Simulation summary

Formula, Space group, Case, Functional, Remark, Result
reaction ZrCpCl3* → Zr(cyclo[CCHCHCHCH])Cl3* + H* on Al-terminated D023-ZrAl3(110), -, -, harmonic transition-state theory on rev-vdW-DF2, this method missed its lab check on barriers; further bonds break past the saddle, "log10(k_f/s⁻¹) at 200 °C 4.7; log10(k_f/s⁻¹) at 300 °C 6.0; log10(k_f/s⁻¹) at 400 °C 7.0; lg(k_rev/s⁻¹) at 300 °C, site-normalised, unit coverages 3.1; log10 of the fraction of gas-phase collisions with the surface that lead to reaction at 300 °C 0.0"
cluster of 3 Pt atoms on a MoSe2 monolayer, -, lowest-energy flat-lying configuration, r2SCAN+rVV10, -, r_min(Pt-Pt) within the cluster 2.55 Å; nearest-neighbour distance to surface Se 2.33 Å; total Bader charge of the cluster -0.21 e; Σm_Hirshfeld over the cluster atoms (spin only) 1.8 μ_B; cluster adhesion energy referenced to the unrelaxed gas-phase cluster in its supported shape (positive means bound) 2.82 eV
amorphous ternary oxide containing gallium and zinc in a mole ratio of 2 to 1, -, "O atom (bonded to 3 Ga at 1.86 to 1.90 Å), melt-quench model no. 4, without defects", HSE06 on r2SCAN geometries, such values missed their lab check; a learned potential made the glass, C_Q(¹⁷O) 6.09 MHz
baddeleyite (zirconia), -, "complex of a Ge dopant on a Zr site and a F dopant on an O site, charge 0, spin 1/2, on the O site with 3 Zr at a mean 2.09 Å, about C1 symmetry, nucleus: O with 1 Ge at 1.83 Å and 2 Zr at 2.07 to 2.17 Å, 1.83 Å from the atom with the most spin", r2SCAN on HSE06 geometries, this charge is never the stable one; in a test radical the isotropic part was over 25% off the all-electron value, isotropic ¹⁷O hyperfine constant A_iso -43.7 MHz; anisotropic ¹⁷O hyperfine coupling constant b (A∥ = a + 2b) -11.6 MHz
polar Pca2₁ phase of HfO2 with 6.25 cat.% Lu and compensating vacancies on 1.56% of O sites, -, "(111) film, -2% biaxial strain, Hf30Lu2O63 SQS cell, single domain, axis 1 = long axis, axis 3 ∥ P (fluorite reference)", r2SCAN+rVV10, -, clamped-ion piezoelectric stress constant e33 0.59 C m⁻²; e33 (internal-strain contribution) -2.16 C m⁻²; clamped-ion C33 469 GPa
solid La(C5H4SiMe3)3 (C5H4SiMe3 has SMILES C[Si](C)(C)c1cc[cH-]c1), -, orthorhombic molecular crystal in Pbca with 8 formula units in the unit cell, rev-vdW-DF2, this method missed its lab check on differences between like compounds; this functional's sublimation energies depend on the pseudopotentials, "static energy of sublimation ΔE_sub, phonons and molecular vibrations excluded 151.0 kJ/mol; sublimation enthalpy at 298 K, estimated as the static lattice energy magnitude minus 2RT 146.0 kJ/mol; E(unrelaxed isolated molecule) − E(crystal per molecule) 165.6 kJ/mol; energy change on relaxing an isolated molecule from its crystal geometry -14.6 kJ/mol"
clean β-Si3N4(0001) slab, -, "C atom (in C6H14NSi; bonded to H, N and 2 C; one of 2 alike) of reacted SiH3(NiPr2) (split into C6H14NSi (on N and Si), H (on Si) and 2 × H (on N)), at a coverage of 0.67/nm²", r2SCAN on r2SCAN+rVV10 geometries, "the surface is metastable, as it has a lower form; other products may be lower", "Bader effective charge of carbon in the ground state 0.41 e; Bader charge on core-ionised C, counting the hole's positive charge -0.70 e; adsorbate Bader electron gain in the core-hole state (overstates charge transfer) 0.19; spread of the C 1s initial-state shifts across like atoms (highest minus lowest) 0.17 eV"
HF-mediated Zr–O bond scission in the ZrO2 model cluster Zr(OH)3-OZr(OH)3 in water, -, "6 further explicit waters, etchant at 1 mol/L, a second alternative to the lowest path found, a path on which the metal first binds the new group", ωB97M-V/C-PCM//B3LYP-D4, "this method missed its lab check; the metal has fewer neighbors than in many solids, so may react far more easily than its film; the metal may hold too few waters; ωB97M-V's barriers on metals are below measured ones; forms with a further bridge, which can be much lower, were left out", activation free energy at 25 °C (largest rise from the reactants or any earlier minimum) 77.9 kJ/mol
"aminated monoclinic HfO2(001), with 3.8 bridging NH2 and 3.8 bridging OH per nm²", -, "band of the bend of OH bonded to two Hf (the higher in wavenumber of 2 such; one mode per cell) at the reacting site before the step N-H* + SiMe3(NMe2) → N-SiMe3* + HNMe2, 1.1 nm² cell", DFT (PBEsol), "not checked against measurements; rough, from few k-points", "integrated IR absorption intensity per cell, summed over both in-plane polarisations 140 km/mol"
gaseous NiCl2(NHMe2), -, name: dichloro(dimethylamine)nickel, binary-encounter-Bethe (BEB) theory on G0W0 levels//ωB97X-D3(BJ), not checked against measurements, electron-impact total ionization cross section (TICS) at 100 eV 17.8 Å²; electron-impact total ionization cross section (TICS) at 200 eV 14.8 Å²; electron-impact total ionization cross section (TICS) at 500 eV 9.09 Å²; electron-impact total ionization cross section (TICS) at 1000 eV 5.64 Å²
[Fe(C6H15NO3)(H2O)5]3+ (solvent: water), -, "octahedral, sextet, ligand bound by 1 alcohol O, protonated at alcohol O ×2 and amine N; ligand, in any protonation state: triethanolamine", ωB97M-V/SMD//B3LYP-D4 with no outer waters, -, bond order (Wiberg) of Fe with the ligand's alcohol O 0.73; smallest Wiberg bond order among the Fe–OH2 bonds 0.16; maximum Fe–OH₂ Wiberg bond index 0.25
clean (10-10) facet of wurtzite-structure ZnO, -, "etch step (*Br)2(*O)2(*OH)Zn → the surface without it + ZnBr2(g) (ZnBr2 leaving; once the site has reacted with 2 HBr), 1.34 nm² slab cell", RPBE//r2SCAN+rVV10, not checked against measurements; it's only for a move to another site, "energy change of the surface reaction up to the adsorbed products, without desorption -0.13 eV"
2H-MoTe2 (P63/mmc) with Zr on 4.17% of the Mo sites (5.4×10²⁰ cm⁻³), -, "bulk layered crystal, periodic array of neutral dopants, at the undoped r2SCAN+rVV10 lattice, site symmetry mm2", r2SCAN+rVV10, "not checked against measurements; another form is close in energy, and other methods may prefer it", mean normal strain (ε_xx + ε_yy + ε_zz)/3 on freeing the cell 0.234 %; stress-free strain along c -0.164 %; in-plane lattice strain (⊥ c) on relaxing the cell 0.433 %; (Δa/a)/N_dopant 4.32 Å³; calculated lattice-strain contribution to the doping-induced band gap change -0.020 eV
clean anatase TiO2(101), -, "Cl atom (bonded to H, and to Ti of the surface; donating an H bond to O) of intact adsorbed HCl, at a coverage of 0.86/nm²", PBEsol ΔSCF on r2SCAN+rVV10 geometries, "its lab check passed, but had no case like this", BE(Cl 2p3/2) relative to E_vac of the surface prior to adsorption (single-line experimental calibration) 205.52 eV
the aqueous oxidation of the Si-H bond of Si(SiH3)2F-H (a cluster model of silicon) by ClO⁻, -, "3 further explicit waters, etchant at 1 mol/L, multistep oxidation", ωB97M-V/SMD//B3LYP-D4, "this method missed its lab check; only the oxidant's O transfer was searched, and its Cl transfer may be much faster", ΔG‡ component at 25 °C from the electronic energy in vacuum 66.7 kJ/mol; continuum solvation correction ΔΔG_solv to the free-energy barrier at 25 °C -3.7 kJ/mol; zero-point component ΔE_ZPE of the Gibbs activation energy at 25 °C -6.5 kJ/mol; thermal correction to ΔH‡ at 25 °C (ZPE not included) -1.0 kJ/mol; entropy term (-TΔS) of the free energy barrier at 25 °C 3.3 kJ/mol
ZnMgO2, No. 26, "Si dopant on an O site, ordered alloy, 2a site coordinated by 2 Mg and 2 Zn at an average distance of 1.98 Å", DD-RSH-CAM, the host's gap may be too wide, transition level ε(+4/+5) measured from the VBM 2.77 eV; transition level ε(+4/+5) measured down from the CBM 2.96 eV; transition level ε(+3/+4) measured from the VBM 3.93 eV; transition level ε(+3/+4) measured down from the CBM 1.80 eV; transition level ε(+2/+3) measured from the VBM 4.41 eV; transition level ε(+2/+3) measured down from the CBM 1.32 eV
hafnium silicate, No. 141, "complex of a H interstitial and a B dopant on a Si site, charge -1, spin 1/2, about C1 symmetry, nucleus: O with 1 B at 1.44 Å and 2 Hf at 2.12 to 2.26 Å, 1.44 Å from the atom with the most spin", r2SCAN on HSE06 geometries, this charge is never the stable one, quadrupolar coupling constant χ of oxygen-17 -4.04 MHz; Voronoi atomic spin population ρ 0.042 electrons
InAlP2 (P-4m2) with Be on 6.25% of the Al sites (6.8×10²⁰ cm⁻³), -, "ordered alloy, periodic array of neutral dopants, at the undoped r2SCAN lattice, no spin-orbit coupling", HSE06 on r2SCAN geometries, not checked against measurements, zone-folding-corrected Fermi velocity ratio v_F(doped)/v_F(undoped band) 1.01; Fermi-surface spectral weight of the unfolded band 97 %; Be character of the band at the Fermi surface 0.6 %; percentage contribution of the replaced atom to the undoped band at the Fermi level 0.4 %
reaction Ru(EtCp)(dmpd)* + O* → Ru(dmpd)* + cyclo[C(CH2CH3)(O)CHCHCHCH]* on Ru(10-15) precovered with 5.9 O per nm², -, "1.69 nm² cell, dmpd: 2,4-dimethylpentadienyl", harmonic transition-state theory on rev-vdW-DF2, "this method missed its lab check on clean surfaces' barriers; the layer rearranges into a higher form than its reference, and a lower one may exist; the barrier may be far too high, as the path may not begin at the reactant's lowest pose; the search may have missed a lower arrangement of the layer; the barrier may be too low, as DFT didn't follow the whole path; DFT didn't follow the whole path; the saddle is mainly another motion than the bond's breaking; may be too fast, as any rise to the separated fragments isn't counted", "200 °C forward rate constant per site at unit coverages, log10(k/s⁻¹) -23.8; 300 °C forward rate constant per site at unit coverages, log10(k/s⁻¹) -17.5; 400 °C forward rate constant per site at unit coverages, log10(k/s⁻¹) -13.0"
h-BN, P63/mmc, "B on N's site next to B on N's site, at the measured lattice, charge +1, spin 1/2, about Cs symmetry, nucleus: B with 4 B at 1.56 to 1.81 Å, part of the defect and with the most spin, mean of 2 alike", PBEsol on HSE06 geometries, -, ¹¹B isotropic HFCC 10.1 MHz; ¹¹B anisotropic hyperfine constant b (A∥ = a + 2b) 11.8 MHz; e²qQ/h for ¹¹B 4.03 MHz; Voronoi atomic spin population ρ 0.201 electrons
Si2Cl6 adsorbate on a C54-type TiSi2(111) slab with Si termination and 1.7 preadsorbed C6H6 per nm², -, slab cell with a surface area of 1.82 nm², rev-vdW-DF2, -, q_ads (Bader) -0.08 e; Δφ on adsorption 0.01 eV; highest harmonic vibrational frequency of the adsorbate 580 cm⁻¹
bcc iron, No. 229, substitutional Hf, DFT (PBEsol), -, local moment of the impurity atom -0.2 μ_B; defect-induced change in total magnetic moment -3.7 μ_B
SiGe (space group F-43m) doped with 7.3×10²⁰ cm⁻³ Cd occupying 3.12% of the Ge sublattice, -, "atomically ordered alloy, neutral dopants on a regular lattice, r2SCAN cell of the dopant-free crystal, SOC off", r2SCAN meta-GGA, the same calculation in HSE06 missed its lab check, "optical effective mass m*_opt (undoped host, rigid bands, same hole concentration) 0.347 m_0; unscreened Drude plasma frequency of the pure host with equivalent rigid-band hole doping 2.41 eV"
hexagonal lanthanum oxide, No. 164, "Co interstitial, using elemental reference phases for the atomic chemical potentials", HSE06 hybrid DFT, a lower state may be missing; a hybrid suits this metal reservoir poorly; not checked against measurements, formation energy (E_F = E_g/2) 1.82 eV; q minimizing the formation energy E_f(q) at E_F = E_g/2 above the VBM 1 e; charge-state +4 formation energy (E_F at the VB maximum) -4.30 eV; charge-state +3 formation energy (E_F at the VB maximum) -3.83 eV; charge-state +2 formation energy (E_F at the VB maximum) -3.23 eV; charge-state +1 formation energy (E_F at the VB maximum) -0.80 eV